Calculated properties

Task: estimate the HISS result for CdZn4O5 (Imm2).
Answer: calculated width of the largest electronic gap close to E_F 2.856 eV and calculated highest occupied to lowest unoccupied eigenvalue gap 2.856 eV

Q: What does DFT (PBEsol) give for V_N× (site 2 of 3) in In₂NAs (P1) (24-atom supercell, elemental reference states) (remark: doubtful: it includes the strain energy of another functional's geometry)?
A: The E_form is 1.12 eV.

Q: What does DFT (PBEsol) give for Mo₄Cr(110) surface (I4/m) (film thickness 14.6 Å)?
A: The density of states within about 0.2 eV of the Fermi energy is 0.809 states/eV per atom.

Task: estimate the N12-SX result for a (11-20) film of BaTiF6 (about 7 Å thick).
Answer: calculated lowest direct band-gap energy E_dir 6.924 eV

Q: What does HSE06 hybrid DFT give for Ta₂Nb₂Se₃S₃ (Pm)?
A: The density of states within about 0.4 eV of the Fermi energy is 0.310 states/eV per atom and the mixing energy relative to Nb₄Se₃S₃ and Ta₄Se₃S₃ in the Pm structure is -5.986 meV atom⁻¹.

Task: estimate the HSE06 hybrid DFT result for Rh₂AgZn₃(010) surface (Cmmm) (film thickness 12.7 Å).
Answer: workfunction 4.59 eV

Q: What does N12-SX give for the (10-10) surface of Rb2AgCoCl6 (P-3m1) (11.8 Å film)?
A: The calculated E_gap is 2.74 eV.

Task: estimate the HSE06 hybrid DFT result for Au_Bi× in AuBiAs (P2₁3) (supercell size: 24 atoms).
Answer: density of states within about 0.4 eV of the Fermi energy 0.389 states/eV per atom

Task: estimate the DFT (PBEsol) result for the (010) surface of Hf6VZn5 (Cmmm) (20.8 Å film).
Answer: surface energy per unit area 1.80 J m⁻²

Task: estimate the vdW-DF2 result for Sc₂SiSe(112̄0) surface (R3̄m) (film thickness 5.7 Å) (remark: doubtful: it includes the strain energy of another functional's geometry).
Answer: surface energy per unit area 1.26 J m⁻²

Q: What does r2SCAN+rVV10 give for Br_Te (next to 3 Mo) in WMoTe₄ (P6̄m2) (substituted fraction x = 1/16)?
A: The substitution energy E_sub is 0.24 eV.

Q: What does HISS give for a neutral Te vacancy (4-fold site) in Sc3Te4 (Cmmm) (28-atom cell)?
A: The density of states within about 0.4 eV of the Fermi energy is 0.379 states/eV per atom.